First-principles data

compound, space group, functional, cohesive energy per unit volume (AFQMC) [eV/Å³]
CaCN2, R-3m, derived from r2SCAN and from AFQMC on cohesion (with the RPA's size correction), 0.395